DFT results

ordered Ga$_{0.5}$Al$_{0.5}$P [P3m1] by MS2 -> electron band mass 0.29 mₑ
Ga2AsCl [Pmn21] by WC (remark: doubtful) -> electron band mass 0.43 mₑ
Pb4IBr7 [Cm] by DFT (PBEsol) (remark: doubtful) -> electron band mass 0.40 mₑ
NaH2P3O9 [P-1] by DFT (PBEsol) -> electron band mass 0.58 mₑ
Ga$_{2}$InP$_{3}$ [P3m1], (0001) biaxial strain, ε = -1.5% by DFT (PBEsol) -> electron band mass 0.09 mₑ
dicalcium stannate (Ca$_{2}$SnO$_{4}$) [Pbam], fixed Ca$_{2}$PbO$_{4}$ cell by SCAN -> electron band mass 0.37 mₑ
diantimony tritelluride (Sb$_{2}$Te$_{3}$), two-dimensional crystal by r2SCAN meta-GGA (remark: doubtful) -> electron band mass 0.11 mₑ
Al$_{3}$PAsSb [Cm] by DFT (PBE) -> electron band mass 0.14 mₑ
fluorite titanium(IV) oxide by RPBE -> electron band mass 0.74 mₑ; vs expt.: TiO2 (anatase, I41/amd): electron mass 1 m_e (approximate)
Mg$_{2}$ZnO$_{3}$ [P$\bar{3}$m1] by DFT (PBEsol) -> electron band mass 0.33 mₑ
CdSnMgO3 [P4mm] by PBE+D3(BJ) -> electron band mass 0.39 mₑ
KBiSn2O6 [P4/mmm] by mBJ -> electron band mass 0.40 mₑ
BiSbTe$_{3}$, two-dimensional crystal, both in-plane lattice constants changed by +1.5% by DFT (PBEsol) -> electron band mass 0.09 mₑ
Cs$_{2}$Pb$_{2}$Cl$_{3}$IBr$_{2}$ [Pmm2], under biaxial strain of +2% in the (001) plane, other dimensions fixed by DFT (PBE) -> electron band mass 0.23 mₑ
W4S3Se5 [Pm] by DFT-LDA (remark: doubtful) -> electron band mass 0.63 mₑ
SnHfO3 [Pm-3m] by DFT (PBE) -> electron band mass 0.25 mₑ
La2ScGaO6 [P-6m2] by DFT (PBE) -> electron band mass 0.65 mₑ
LuScSi$_{2}$O$_{7}$ [C2] by r2SCAN meta-GGA -> electron band mass 2.22 mₑ
indium monoiodide (InI), two-dimensional crystal, uniaxial strain ε$_{yy}$ = +0.5%, y in-plane and ⊥ shortest lattice vector by GLLB-SC (remark: doubtful) -> electron band mass 0.25 mₑ
Ta2O5 [Cmmm], +1.5% biaxial strain in the (001) plane by RPBE (remark: doubtful) -> electron band mass 0.41 mₑ
ordered Sn$_{0.125}$Ge$_{0.875}$Se [Cm], (001) biaxial strain, ε = +1.6% by GLLB-SC (remark: doubtful: the k-points may have missed a band edge, or a crossing of bands) -> electron band mass 0.62 mₑ
Sc$_{2}$InN$_{3}$ [Immm], uniaxial [100] strain of -3.6%, laterally clamped by DFT (PBE) -> electron band mass 0.40 mₑ
AuSi$_{2}$N$_{3}$ [Cmc2$_{1}$], (100) biaxial strain, ε = +2.4% by r2SCAN meta-GGA (remark: doubtful) -> electron band mass 1.04 mₑ
ordered ZnSe$_{0.5}$Te$_{0.5}$ [P3m1] by GLLB-SC -> electron band mass 0.11 mₑ